First-principles data

Within r²SCAN, Na2TaVSe4 (sodium tantalum vanadium selenide) (space group P-6m2, No. 187) is found to have a states at the Fermi level per eV per atom of its element (Ta 5d) of 0.54, a states at the Fermi level per eV per atom of its element (V 3d) of 0.54 and a states at the Fermi level per eV per atom of its element (Se 4p) of 0.057.
Within r2SCAN+U, Cs2V5O13 (cesium vanadium oxide) (space group I4mm, No. 107) is found to have a bulk over shear modulus of 1.11, a longitudinal sound speed of 3.50 km/s, a transverse sound speed of 2.24 km/s, a mean sound speed of 2.46 km/s, a Debye temperature of 280 K and a minimum lattice thermal conductivity of 0.65 W/(m K).
C11H14N4 (space group P-1, No. 2) was studied in r2SCAN+rVV10, where its nearest neighbours (H–N) equals 1.02 Å, its nearest neighbours (C–H) equals 1.08 Å, its nearest neighbours (C–N) equals 1.33 Å and its nearest neighbours (N–N) equals 1.35 Å.
Within r2SCAN+rVV10, NH4HF2 (space group Pmna, No. 53) is found to have a mean Bader charge (N) of -1.20 e, a mean Bader charge (H) of 0.56 e and a mean Bader charge (F) of -0.80 e.